According to RPBE//rev-vdW-DF2, the reaction Ir(hfac)(CO)* → Ir(hfac)* + CO* on Ir(100) (hfac: hexafluoroacetylacetonate) (remark: this method puts whole depositions too far uphill; a bond is so stretched that an adsorbate may be little more than its pieces) has a reaction energy (each species adsorbed separately) of 0.12 eV.
At the RPBE//rev-vdW-DF2 level, AlH(CH₃)₂* → Al(CH₃)₂* + H* on Al/Cu-terminated η2-CuAl(001) (axes b < c < a) (remark: this method puts whole depositions too far uphill) shows a reaction energy (each species adsorbed separately) of 0.26 eV.
At the RPBE//rev-vdW-DF2 level, RuH₂(PF₃)₃* → RuH(PF₃)₃* + H* on Al/Ru-terminated RuAl(110) (remark: this method puts whole depositions too far uphill) shows a reaction energy (each species adsorbed separately) of -0.24 eV.